DFT results

compound; space group; system; functional; remark; energy of formation [eV]
Ca2Pt4Ga3Al; P-4m2; neutral Pt vacancy (site 3 of 3), 30-atom cell, from the pure elements; PET-OMAD-S (machine-learned potential); -; 2.46
RhPdGa; I4mm; neutral Pd-on-Ga antisite defect, 27-atom supercell, referenced to the pure elements; LDA; doubtful: it includes the strain energy of another functional's geometry; 1.70
Ti3Cu2Al; P4/mmm; neutral H interstitial, 24-atom cell, from the pure elements; PBEsol; -; -0.45
Sr2Mg2SiGe; P4mm; neutral Si vacancy, 24-atom cell, from the pure elements; r²SCAN; -; 2.64
Mg3La4Co2; P2/m; neutral missing La atom (15-fold site), 36-atom supercell, referenced to the pure elements; MS-PBEl; doubtful: it includes the strain energy of another functional's geometry; 2.41
Ti2Nb2Ge7Si; C2; neutral Nb vacancy (next to 8 Ge and 2 Si), 24-atom cell, from the pure elements; vdW-DF3-opt1; doubtful: it includes the strain energy of another functional's geometry; 2.66
Sr2CaAu4Ga3; P-4m2; neutral Ca self-interstitial, 30-atom supercell, referenced to the pure elements; r²SCAN+SOC; doubtful: it includes the strain energy of another functional's geometry; 0.50
In6AlSb7; I-4m2; neutral missing In atom (site 2 of 3), 28-atom supercell, referenced to the pure elements; PBEsol; -; 2.35